Simulation summary

Formula & Space group & System & Functional & Remark & Result \\
\hline
In1 Ni2 Sn2 & - & (100) slab, ~9 Å thick ({100} of the parent tetragonal lattice), outermost Sn replaced by Sb & WC & - & work function 4.27 eV \\
monoclinic F2 O3 Sr4(001) & #12 & 15.3-Å-thick slab & DFT-r2SCAN & - & mean distance to the nearest neighbour 2.464 Å; distance between the film's outermost nuclei 13.39 Å; shortest distance between two atoms 2.415 Å \\
PtPdCu6 & P4/mmm & neutral Pd vacancy, 32-atom cell & DFT-r2SCAN & - & density of states within about 0.4 eV of the Fermi level 0.365 states/eV per atom \\
monoclinic Hf1 S4 Sn1 & #15 & - & HSE06+D3 & - & computed smallest direct gap 1.937 eV; hole mass (harmonic mean over directions) 0.962 m_e \\
hexagonal Ga1 Ni1 Pt1 Sc1 & #186 & - & HSEsol & - & density of states within about 0.2 eV of the Fermi level 0.535 states/eV per atom \\
tetragonal Cu1 Ga1 Ir1 Zn1(100) & #119 & 7.6-Å-thick slab & TM & - & computed band gap 0.00 eV \\
tetragonal Cu2 Mo1 Ti5(100) & #139 & 11.1-Å-thick slab & DFT-PBEsol & - & density of states within about 0.2 eV of the Fermi level 1.441 states/eV per atom \\
tetragonal La2 Ni2 O5 & #84 & - & HISS+SOC & - & computed smallest direct gap 4.518 eV \\
orthorhombic Br3 Cl1 Ge1 Rb2 & #71 & - & DFT-PBEsol & - & mean electron effective mass 0.16 m_e \\
triclinic Al2 As5 Ga4 P1 & #1 & neutral interstitial Al, relative to the pure elements, supercell of 24 atoms & PET-OMat-S (machine-learned potential) & - & formation energy 2.20 eV \\
monoclinic Mo2 Ni3 Pt4 & #12 & - & DFT-HSE06 & doubtful: it includes the strain energy of another functional's geometry & formation energy -0.22 eV/atom \\
monoclinic Ag2 Au1 Pt1(010) & #12 & 8.5-Å-thick slab & vdW-DF3-opt2 & doubtful & density of states within about 0.2 eV of the Fermi level 0.412 states/eV per atom \\
monoclinic Cl6 Hg1 Pt1 & #12 & - & rVV10 & - & volume 24.9 Å³/atom \\
rhombohedral Bi4 Mg1 Rh2(101̄1) & #166 & 11.6-Å-thick slab & DFT-r2SCAN & - & computed band gap 0.00 eV \\
Co4GaSe8 & F-43m & - & BLYP & doubtful: it includes the strain energy of another functional's geometry & formation energy -0.28 eV/atom \\
tetragonal Bi3 Ga1 Hf2 & #115 & neutral Bi vacancy (5-fold site), periodic cell with 24 atoms & optPBE-vdW & - & density of states within about 0.4 eV of the Fermi level 0.508 states/eV per atom \\